{"compound": "rutile GeO2 (P42/mnm) with W on 4.17% of the Ge sites (1.5×10²¹ cm⁻³)", "system": "periodic array of neutral dopants, at the undoped r2SCAN lattice, site symmetry mmm, no spin-orbit coupling", "method": "r2SCAN meta-GGA", "remark": "not checked against measurements; another form is close in energy, and other methods may prefer it; dopant states pin the Fermi level, so the carrier count is an estimate", "share of the conduction band edge on W [%]": 0.7, "spin splitting of the conduction band edge (minority minus majority) [eV]": 0.020}